DFT results

crystal & symmetry & theory & formation energy [eV per atom] \\
\hline
V₄Nb₂O₉ & Pbcn & r2SCAN+U & -2.61 \\
BeIr & P6̄m2 & DFT (r2SCAN) & -0.46 \\
Ta₂Ti₂Sr₃KO₁₂ & P4̄m2 & DFT (r2SCAN) & -3.28 \\
Sc₃MgN₄ & Pm3̄m & DFT (r2SCAN) & -1.68 \\
PtBa & Fm3̄m & hybrid DFT (HSE06) & -0.70 \\
GaAgSi₂As₄ & I4̄ & DFT (r2SCAN) & -0.14 \\
Pd₃Rb₂Te₄ & Fmmm & hybrid DFT (HSE06) & -0.81 \\
WTiTl₂O₆ & Imma & hybrid DFT (HSE06) & -1.99 \\
ZnIr₅NiLi₃ & Cm & DFT-PBEsol & -0.13 \\
PdBaF₄ & P4/mbm & r2SCAN+rVV10 & -2.83 \\
SnSr₂O₄ & P6̄2m & DFT (r2SCAN) & -2.59 \\
Sn₂Co₃Ge & P6/mmm & DFT (r2SCAN) & 0.09 \\
TlPbCuSiO4 & P21 & r2SCAN+U & -1.76 \\
RbRhTe2 & P63/mmc & r2SCAN+rVV10 & -0.72 \\
SrSn4Te5 & I4 & r2SCAN+rVV10 & -0.61 \\
chalcopyrite GaAlAs2 & I-42d & r2SCAN+rVV10 & -0.52 \\
ZrY₄N₃Cl₄ & R3̄m & r2SCAN+D4 & -2.23 \\
K₆Ta₃Nb₃O₂₄B₄ & Pm & DFT (r2SCAN) & -2.81 \\
Be₁₄Pd₂CoLi & P3m1 & DFT (r2SCAN) & -0.25 \\
V₂Ta₆LaSr₇O₂₄ & R3 & DFT (r2SCAN) & -3.19 \\
Cu₃GeS₄ & P4̄3m & r2SCAN+rVV10 & -0.17 \\
Gd2Si2O7 & Fd-3m & DFT (r2SCAN) & -3.25 \\
OsB4 & P42/nmc & DFT (r2SCAN) & -0.04 \\
IrTa₉Sb₂ & I4/mmm & r2SCAN+rVV10 & -0.04 \\
Be₂TiZr₃B₆ & P6/mmm & DFT (r2SCAN) & -0.85 \\
Ta₄C₃N & Pm3̄m & DFT (r2SCAN) & -0.77 \\
V₂TiO₇ & Cmmm & r2SCAN+U & -2.56 \\
Sc₃Te₂Se & R3̄m & DFT (r2SCAN) & -1.51 \\
SnRaSeS₂ & Pnma & HSE06+D3 & -1.19 \\
SrCa3Al2Ge2O12 & P-4m2 & r2SCAN+rVV10 & -2.74 \\
AlBeON & R3m & hybrid DFT (HSE06) & -2.00 \\
Sn₄Pa & I4/m & DFT-PBEsol & -0.17 \\